Task: estimate the DD-PBE0 on HSE06 geometries result for P on N's site in wurtzite AlN [P63mc] (charge +1, spin 1/2, about C3v symmetry, nucleus: Al with 4 N at 1.88 to 1.90 Å, 3.63 Å from the atom with the most spin, mean of 6 alike) (remark: the isotropic part lacks core polarization).
Answer: ²⁷Al Fermi contact coupling A_iso -1.88 MHz and ²⁷Al anisotropic hyperfine constant b (A∥ = a + 2b) 0.30 MHz

Q: What does rev-vdW-DF2 give for cyclo[C(C)CCHCHCHCH]* + O* → cyclo[C(C)CCCHCHCH]* + OH* on Ru(10-15) (remark: this method missed its lab check)?
A: The activation barrier from reactants adsorbed at infinite separation is 1.74 eV.

Q: What does r2SCAN+rVV10 give for 2-atom W nucleus on an Ag(111) substrate (lowest form found, unreacted with the surface) (remark: this method missed its lab check)?
A: The binding energy per atom relative to isolated adatoms (positive = bound) is 1.58 eV, the adatom detachment energy (one atom, final state an isolated adatom) is 3.16 eV, the energy per atom relative to the bulk metal is 4.42 eV and the per-atom atomization energy of the supported cluster, to free atoms and the bare surface is 3.93 eV.

Q: What does r2SCAN ΔSCF on r2SCAN+rVV10 geometries give for a surface O atom (bonded to Ga and In, and to In of the adsorbate; 0.8 Å below the adsorbate-free surface's top heavy atom) beside reacted (3-dimethylaminopropyl)dimethylindium (split into C6H15InN (on O) and CH3 (on In)) on clean surface of InGaZnO4 in the amorphous phase (coverage 0.86 per nm²) (remark: its lab check passed, but had no case like this; one small patch, and a learned potential made the glass; other products may be lower)?
A: The O 1s BE (vs. E_vac of the adsorbate-free surface, one-point calibration to experiment) is 536.06 eV, the O 1s core-level shift with respect to the substrate line is 0.02 eV, the initial-state component of the O 1s binding energy shift with respect to the substrate line is -0.07 eV and the O 1s final-state shift vs. the substrate line is 0.09 eV.

Q: What does r2SCAN+rVV10 give for a Cl atom (in Cl3Hf; bonded to Hf; one of 2 alike) of the adsorbed product of the step O-H* + HfCl4 → O-HfCl3* + HCl on amorphous HfO2 surface with OH at an areal density of 6.7 nm⁻² (coverage 0.84 per nm²) (remark: one small patch, and a learned potential made the glass; the product may have lower forms)?
A: The internuclear distance of the chlorine-hafnium bond is 2.35 Å and the vertical position with respect to the top non-H surface atom prior to adsorption is 2.6 Å.

Task: estimate the rev-vdW-DF2 result for gaseous Al2(OSiMe3)2H4 (from the crystal with space group C2/c, 2 formula units per primitive cell).
Answer: μ 0.09 D and average aluminum–oxygen bond length 1.860 Å

Q: What does rev-vdW-DF2//r2SCAN+rVV10 give for the reaction MoOCl4 → MoOCl3* + Cl* at a full inhibitor layer of ethanol (bound by EtOH → C2H5O* + ½ H2; 6.7 per nm²) on bare TiN(100) (1.78 nm² cell) (remark: not checked against measurements; a product has no bond to the surface, and might desorb)?
A: The final-state energy with products adsorbed, relative to reactants at infinite separation is -1.14 eV.

Q: What does r2SCAN-D4//ωB97X-D3(BJ) give for the gas-phase reaction HfI4 + cyclo[NHSiH2NHSiH2] → Hf(NHSiH2NHSiH2I)I3 (second reactant: a molecular model of a silazane ring of two Si; surface modeled: silicon nitride) (remark: not checked against measurements; a structure keeps a stray imaginary mode)?
A: The enthalpy barrier at 298 K with respect to the free reactants on the singlet potential energy surface is -7.5 kJ mol⁻¹.

Q: What does hybrid DFT (HSE06) give for Mo on Ta's site in B-Ta2O5 [C2/c] (remark: less sure for a partly filled d or f shell; a charge may not be stable; the host's gap is unsure)?
A: The (-/0) thermodynamic transition level above the valence band edge is 3.43 eV, the (-/0) thermodynamic transition level below the conduction band edge is 1.33 eV, the (2-/-) thermodynamic transition level above the valence band edge is 3.65 eV and the (2-/-) thermodynamic transition level below the conduction band edge is 1.11 eV.

Task: estimate the r2SCAN+rVV10 result for tin substituting for aluminum at the 180-degree domain wall on (11-20) in wurtzite AlN (the armchair inversion boundary, charge +1, one defect per 107 Å² of wall) (remark: not checked against measurements; uncorrected for its images' field, which can attract the wall).
Answer: defect–domain-wall binding energy (positive = attractive) -0.001 eV and abs(ΔE) between the two domains 0.000 eV

Q: What does PBE0-D3(BJ)//ωB97X-D3(BJ) give for the electron-induced loss of a singly charged oxygen cation from gas-phase CrO2F leaving neutral CrOF and 2 free electrons (remark: not checked against measurements; the double hybrid and the other functionals disagree)?
A: The thermochemical threshold at 0 K is 18.08 eV.

Task: estimate the DFT (r2SCAN) result for an O vacancy with added H near the interface of orthorhombic Hf0.5Zr0.5O2(100) on amorphous SiO2 (0.3 Å into the orthorhombic Hf0.5Zr0.5O2 from interface 1) (remark: one site in one model; the passivant doesn't stay bonded at the defect; includes a wider rearrangement of the stack; its depth differs with its charge; not checked against measurements).
Answer: passivation reaction energy (negative if exothermic) exchanging atoms with H2 molecules (Fermi level at mid-gap of orthorhombic Hf0.5Zr0.5O2) -0.68 eV

Task: estimate the DFT (r2SCAN) result for oxygen vacancy defect in an amorphous Al2O3 capacitor with top and bottom Ru(0001) electrodes (3.5 Å from the electrode's outer plane at interface 1, in the amorphous Al2O3, at a site bonded to 3 Al, 10.5×10¹³ per cm²) (remark: one site in one model; includes a wider rearrangement of the stack; only its sign was checked against measurements).
Answer: Δφbn (positive if EWF rises) -0.21 eV

Q: What does DFT (r2SCAN) give for the (1 0 11)[010] symmetric tilt grain boundary in MoSi2 with the C11b structure (remark: not checked against measurements)?
A: The W_sep is 3.19 J/m2.

Task: estimate the HSE06-D3(BJ)//r2SCAN+rVV10 result for the reaction [C2H5O]* + HfCl4 → Cl* + [C2H5O]HfCl3 at a full inhibitor layer of ethanol (bound by EtOH + OH* → C2H5O* + H2O; 5.6 per nm²), less one molecule per cell, on Cu2O(100) with 5.6 bridging OH per nm² (a model of copper's native oxide) (1.43 nm² cell) (remark: not checked against measurements; other bonds change too).
Answer: overall energy change of reaction from isolated reactants to isolated products -0.58 eV

Task: estimate the DFT (r2SCAN) result for an O atom (bonded to 1 Ga and 3 Zn; 3.15 Å from the defect) at interstitial H (charge -1; as a hydroxyl; nearest metals Zn at 2.5 Å, Zn at 2.5 Å, Zn at 2.6 Å, Zn at 2.8 Å and Zn at 3.0 Å) in amorphous indium gallium zinc oxide with an atomic ratio of In:Ga:Zn = 1:3:6 (remark: such values missed their lab check; a learned potential made the glass; it may ionize in a larger cell; metals trap two of the electrons, and in HSE06 such forms are almost never as stable as charge +1; the sign means little, as η is near 1).
Answer: ¹⁷O quadrupolar coupling constant C_Q 2.74 MHz and EFG asymmetry parameter η 0.93